Computed values

Task: estimate the r2SCAN result for tetragonal Y2HfRh5Ga2 in P4/mbm.
Answer: ΔHf -0.92 eV/atom

Q: What does r2SCAN give for ZrTi2NiPd3As4 in Pm?
A: The ΔHf is -0.79 eV/atom.